ωB97X-D3(BJ) predicts that the gas-phase abstraction Rh(EtCp)(chd) + F → Rh(cyclo[C(CHCH3)CHCHCHCH])(chd) + HF (chd: 1,3-cyclohexadiene) has a ΔS_rxn at 298 K and 1 bar of 35.0 J/(mol K) and a ΔZPE_rxn of -13.9 kJ/mol. ωB97X-D3(BJ) gives the gas-phase abstraction TaH3Cp2 + Br → TaH2Cp2 + HBr a ΔS_rxn at 298 K and 1 bar of 31.3 J/(mol K) and a ΔZPE_rxn of -9.8 kJ/mol. ωB97X-D3(BJ) gives GaF₃ + PH₃ → Ga(PH₂)F₂ + HF (gas-phase protonolysis) a ΔS_rxn at 298 K and 1 bar of 9.4 J/(mol K) and a ΔZPE_rxn of 2.1 kJ/mol. ωB97X-D3(BJ) predicts that the vapor-phase conversion of In(C₂H₅)₂Cl and Zn(C₂H₅)₂ into In(C₂H₅)₃ and Zn(C₂H₅)Cl by exchange of ligands has a ΔS_rxn at 298 K and 1 bar of -16.4 J/(mol K) and a ΔZPE_rxn of -1.4 kJ/mol. ωB97X-D3(BJ) gives the gas-phase reaction HfCpCl3 + Si(OH)(NH2)3 → Hf(OSi(NH2)3)CpCl2 + HCl (second reactant: a molecular model of a silanol on nitride; surface modeled: silicon nitride) (remark: the new group bends back onto the metal, which a surface may not allow) a ΔS_rxn at 298 K and 1 bar of -67.4 J/(mol K) and a ΔZPE_rxn of -5.2 kJ/mol. ωB97X-D3(BJ) gives the gas-phase protolysis Rh(hfac)(CO)2 + CH3CH(CH3)OH → Rh(CH3CH(CH3)O)(CO)2 + Hhfac (Hhfac: hexafluoroacetylacetone (enol), hfac: hexafluoroacetylacetonate) a ΔS_rxn at 298 K and 1 bar of 11.1 J/(mol K) and a ΔZPE_rxn of -5.2 kJ/mol. ωB97X-D3(BJ) gives the gas-phase oxidative addition MoHCp(CO)2 + HCl → MoH2CpCl(CO)2 a ΔS_rxn at 298 K and 1 bar of -145.7 J/(mol K) and a ΔZPE_rxn of 9.0 kJ/mol. ωB97X-D3(BJ) predicts that the gas-phase oxidative addition Ru(CH3)Cp(CO) + GeH4 → RuH(GeH3)(CH3)Cp(CO) has a ΔS_rxn at 298 K and 1 bar of -163.4 J/(mol K) and a ΔZPE_rxn of 15.4 kJ/mol. ωB97X-D3(BJ) gives the gas-phase ligand exchange Cu(acac)2 + BCl3 → Cu(acac)Cl + BCl2OC(CH3)(CHC(CH3)(O)) (acac: acetylacetonate) a ΔS_rxn at 298 K and 1 bar of 15.4 J/(mol K) and a ΔZPE_rxn of 4.2 kJ/mol. ωB97X-D3(BJ) predicts that the gas-phase insertion TaH3Cp2 + SiHCl → TaH2(SiH2Cl)Cp2 has a ΔS_rxn at 298 K and 1 bar of -184.2 J/(mol K) and a ΔZPE_rxn of 14.3 kJ/mol. ωB97X-D3(BJ) gives GaH(C₂H₅)₂ + H₂ → GaH₂(C₂H₅) + C₂H₆ (gas-phase protonolysis) a ΔS_rxn at 298 K and 1 bar of 28.6 J/(mol K) and a ΔZPE_rxn of 17.0 kJ/mol. ωB97X-D3(BJ) predicts that the gas-phase addition Ta((CH3)3CN)(N(CH3)2)3 + Si2H6 → Ta(SiH3NC(CH3)3)(N(CH3)2)3(SiH3) has a ΔS_rxn at 298 K and 1 bar of -198.5 J/(mol K) and a ΔZPE_rxn of 14.7 kJ/mol.